DFT results

Compound & System & Functional & Remark & Quadrupole coupling C_Q of ¹¹⁵In [MHz] \\
\hline
amorphous InGaZnO$_4$ & In atom (bonded to 6 O; 2.81 Å from the defect) at interstitial H (charge -1; as H on metal; nearest metals Ga at 1.6 Å, In at 2.5 Å, In at 2.8 Å, In at 3.1 Å and Ga at 3.2 Å) & HSE06 on r²SCAN geometries & such values missed their lab check, which had only other elements; a learned potential made the glass; usually not the lowest form at this charge & 178 \\